Computed values

Cr₃N₂ in C2/m, no. 12, C-for-N substitution (site 2 of 3), 1 in every 18 substituted
functional: PBEsol
DOS near EF (about ±0.4 eV): 0.818 states/eV per atom

Co₂MoTi₃Si₃ in Amm2, no. 38
functional: PBEsol
DOS near EF (about ±0.4 eV): 0.567 states/eV per atom

Ca2AuZn4Si3 in P-4m2, Hf substituting for Ca, 1 in 8
functional: r²SCAN+SOC
DOS near EF (about ±0.4 eV): 0.235 states/eV per atom

SrCo3Ge2 in P6/mmm, As substituting for Ge, 1 in 12
functional: HISS
DOS near EF (about ±0.4 eV): 0.305 states/eV per atom